[r²SCAN+rVV10] RuCpEt(CO)2 adsorbed on Ru(0001), with a full layer of H in fcc hollows, coverage 0.99 per nm², intact: net Bader charge of the adsorbate = -0.01 e, work function change upon adsorption = -0.20 eV
[rev-vdW-DF2] chain-C6 adsorbed on Mo(321), chain-C6: a chain of bare carbon atoms: net Bader charge of the adsorbate = -3.47 e, ΔΦ upon adsorption (1 adsorbate per 1.11 nm²) = 0.22 eV, top harmonic vibrational frequency of the adsorbed species = 1334 cm^-1